| Formula | Method | Density [g/cm³] | Energy above competing phases [meV/atom] | Cohesive energy [eV/atom] |
|---|---|---|---|---|
| double perovskite Ba$_2$CaIrO$_6$ | r²SCAN | 6.83 | -96 | 5.43 |